DFT results

Formula	Space group	Method	Result
Zr(HPO₄)₂·H₂O	P2₁/c, monoclinic	r²SCAN+rVV10	EFG Vzz (Zr) -0.49 ×10²¹ V/m²; (Vxx − Vyy)/Vzz at the Zr site 0.95; unsigned quadrupole coupling constant (QCC) of Zr 2.06 MHz; highest nuclear quadrupole resonance frequency of zirconium 0.551 MHz
Cs₃Sb₂(NO₃)₃F₆	C2/c, monoclinic	r²SCAN	modulus of elasticity in shear 6.4 GPa; modulus of elasticity 17.0 GPa; Poisson's coefficient ν 0.32; ρ 3.76 g/cm3; bulk modulus −V(∂P/∂V) 15.2 GPa; universal anisotropy index A^U 0.69
Na₃Tl₃SnCl₈	R3̄m, rhombohedral	r²SCAN+rVV10	EFG Vzz (Sn) 1.01 ×10²¹ V/m²; (Vxx − Vyy)/Vzz at the Sn site 0.00
PuRuAsH₂	Cmcm, orthorhombic	r²SCAN	ε2 at 0.5 eV excluding the intraband (Drude) term 38; ε2 at 0.75 eV excluding the intraband (Drude) term 26; ε2 at 1 eV excluding the intraband (Drude) term 30; ε2 at 1.25 eV excluding the intraband (Drude) term 26; ε2 at 1.5 eV excluding the intraband (Drude) term 18; ε2 at 2 eV excluding the intraband (Drude) term 15